Bi3SbTe6, neutral Te vacancy (site 1 of 6) in a sheet, 20-atom cell by PBE -> VBM depth below vacuum 4.79 eV
Mg₅S₄Se (R3m), (112̄0) facet, 8.1-Å-thick slab by r2SCAN -> VBM depth below vacuum 6.57 eV
BN (Fmm2), sheet, 1 layer by HSE06@PBE -> VBM depth below vacuum 6.63 eV
S₄SnZr (P2/m), 2D form, 3 layers thick by rev-vdW-DF2 -> VBM depth below vacuum 6.71 eV